Simulation summary

formula, space group, system, method, remark, result, experimental value
tetragonal Y2ZnAl(110) surface, No. 123, film 10.0 angstroms in thickness, HSE, -, workfunction 3.62 eV, -
orthorhombic MgHgTe2(100) surface, No. 31, film 9.2 angstroms in thickness, SCAN+rVV10, doubtful: it includes the strain energy of another functional's geometry, surface formation energy 0.33 J m⁻², -
Ir2Ni3, R-3m, -, DFT-LDA, -, net spin moment 0.09 μ_B/atom, -
monoclinic CsRbH2Br3Cl, No. 5, -, GGA-PBEsol, -, conduction-band effective mass 0.37 m_e, -
rhombohedral Sb, R-3m, "Al substituting for Sb, 1 in 32", HSE, -, electronic DOS in a window of about ±0.4 eV centered on the Fermi energy 0.160 states/eV per atom, -
triclinic V3W3Mo(001) surface, No. 2, film 12.1 angstroms in thickness, r²SCAN, -, workfunction 4.11 eV, -
In6P5As, C2, "(100) surface, 12.5 Å film", DFT-LDA, -, ionisation energy 5.28 eV, -
tetragonal W5As4(110) surface, No. 87, film 6.8 angstroms in thickness, GGA-PBEsol, -, surface formation energy 1.31 J m⁻², -
tetragonal Mg2LaPt2, No. 139, -, GGA-PBEsol, -, lowest q = 0 optical phonon frequency ν_opt (minus sign if imaginary) 76.14 1/cm, -
KLaIn2Cl6, R3, "neutral H interstitial, 30-atom cell, from the pure elements", DFT-LDA, doubtful: it includes the strain energy of another functional's geometry, E_f 1.46 eV, -
cubic Fe3Ni20B6, No. 225, "neutral V_Ni (3-fold site), 29-atom cell, μi = μi(pure element)", GGA-PBEsol, -, E_f 1.97 eV, -
tetragonal Ti4Nb3, No. 139, -, GGA-PBEsol, without LO-TO splitting, top zone-centre optical mode 237 1/cm, -
orthorhombic Al6PAs5, No. 21, "neutral V_As (site 3 of 3), 48-atom cell, μi = μi(pure element)", DFT-LDA, doubtful: it includes the strain energy of another functional's geometry, E_f 4.13 eV, -
Y2RuPt3Ga4, P-4m2, "neutral Ru vacancy, 40-atom cell, from the pure elements", HSE, doubtful: it includes the strain energy of another functional's geometry, E_f 0.54 eV, -
rhombohedral MgMn2SnO6, No. 146, -, GGA-PBEsol, -, max. atomic spin moment ms 3.720 Bohr magnetons, -
HfZr2TiN4, C2/m, "neutral Ti vacancy, 32-atom cell", HSE, -, electronic DOS in a window of about ±0.4 eV centered on the Fermi energy 0.255 states/eV per atom, -
Ca2IrAgC, P4/mmm, -, DFT-LDA, -, electronic DOS in a window of about ±0.4 eV centered on the Fermi energy 0.365 states/eV per atom, -
RbNaO, P4/nmm, "neutral Rb vacancy, 24-atom cell", mBEEF, -, total spin magnetic moment of the cell 1 Bohr magnetons; max. atomic spin moment ms 0.164 Bohr magnetons, -
monoclinic Ag7Cu2, No. 12, "neutral Cu_Ag (site 2 of 4), 27-atom supercell", OFR2, doubtful, electronic DOS in a window of about ±0.4 eV centered on the Fermi energy 0.263 states/eV per atom, -
MgCdIn4O8, C2/m, "neutral O interstitial, 28-atom cell, from the pure elements", MS2, doubtful: it includes the strain energy of another functional's geometry, E_f 1.23 eV, -
rhombohedral Ta3W3Mo, No. 160, -, EAM (force field), without LO-TO splitting, top zone-centre optical mode 208 1/cm, -
trigonal Sn4Ge2STe5, No. 156, "Cl_Te (site 5 of 5), 1 in every 20 substituted", r²SCAN, -, computed largest gap near EF 0.207 eV; computed gap between the highest occupied and lowest unoccupied levels 0.000 eV, -
tetragonal cadmium telluride, No. 87, -, GGA-PBEsol, -, D_calc 4.934 g cm⁻³; mean nearest-neighbor separation 2.758 angstrom; average distance from Cd to its 4 nearest neighbors 2.822 angstrom, "CdTe (F-43m): density = 5.854 g/cm³ (single crystal, 293 K)"
cubic Ba2GaSn6(110) surface, No. 225, film 14.4 angstroms in thickness, r²SCAN, -, surface formation energy 0.36 J m⁻², -